compound & symmetry & system & theory & remark & result \\
\hline
Ta$_{2}$W$_{3}$C$_{5}$ & Cm & molybdenum at the tungsten position (MoW) (site 2 of 2), 1 in every 9 substituted & PET-OMat-S (machine-learned potential) & - & substitution energy 0.0 eV \\
AgCuF$_{6}$ (10-10) & R-3 & film 4.5 angstroms in thickness & hybrid DFT (HSE06) & - & calculated VBM–CBM gap 2.3 eV \\
Mg2InCr3S8 & R-3m & - & r²SCAN+rVV10 & not the ground state & largest atomic spin magnetic moment 2.908 μ_B \\
GaAl$_{2}$As$_{3}$ (10-10) & P6$_{3}$mc & film 10.4 angstroms in thickness & DFT (r2SCAN) & - & E$_{surf}$ 0.7 J m-2 \\
CoMnO3 & R-3 & V substituting for Mn, 1 in 8 & DFT (r2SCAN) & - & net μ$_{spin}$ per cell 2 μ_B; largest atomic spin magnetic moment 2.620 μ_B \\
In$_{2}$Al$_{2}$NP$_{3}$ & Pmm2 & neutral antisite indium on the aluminum sublattice (InAl), pure-element reservoirs, 32-atom supercell & MACE-MPA-0 (machine-learned potential) & - & E$_{f}$ 1.3 eV \\
LaCuIn (10-10) & P-62m & film 12.9 angstroms in thickness & r²SCAN+SOC & - & electronic density of states near the Fermi level (within about 0.2 eV) 0.740 states/eV per atom \\
Sr2Ir4InGe3 & P-4m2 & neutral Ir vacancy (site 1 of 3), 30-atom cell & DFT (r2SCAN) & - & electronic density of states near the Fermi level (within about 0.4 eV) 0.450 states/eV per atom \\
Ga$_{2}$AlB$_{2}$As$_{5}$ & R3m & cadmium at the gallium position (CdGa) (site 2 of 2), 1 in every 6 substituted & PET-OMat-S (machine-learned potential) & - & substitution energy 1.2 eV \\
LiCdBO$_{3}$ (110) & P-1 & film 4.4 angstroms in thickness & GAM & - & valence band maximum below the vacuum level 5.3 eV \\
In$_{7}$N$_{2}$PAs$_{4}$ & Imm2 & neutral antisite phosphorus on the indium sublattice (PIn) (site 5 of 7), pure-element reservoirs, 28-atom supercell & BLYP & doubtful: it includes the strain energy of another functional's geometry & E$_{f}$ 0.2 eV \\
Bi$_{2}$Sb$_{4}$Se$_{9}$ & P-1 & - & PET-OMat-S+D3(BJ) (machine-learned potential) & - & bulk elastic modulus 37 GPa \\
NbMn$_{2}$S$_{6}$ & C2/m & 2D slab, 1 monolayer & r²SCAN+rVV10 & - & workfunction 5.5 eV \\
Sr$_{2}$Pd$_{4}$CuGe$_{3}$ & P-4m2 & neutral vacancy on the palladium sublattice (VPd) (site 2 of 3), pure-element reservoirs, 30-atom supercell & hybrid DFT (HSE06) & doubtful: it includes the strain energy of another functional's geometry & E$_{f}$ 1.8 eV \\
Pb$_{4}$Sn$_{2}$SeTe$_{5}$ & P3m1 & gold at the lead position (AuPb) (site 4 of 4), 1 in every 12 substituted & r²SCAN+rVV10 & - & calculated largest eigenvalue gap in the neighborhood of the Fermi level 0.496 eV; calculated energy separation between the highest filled and lowest empty states 0.000 eV \\
keithconnite (Pd$_{20}$Te$_{7}$) & - & - & SevenNet-l3i5 (machine-learned potential) & - & formation energy -0.3 eV per atom \\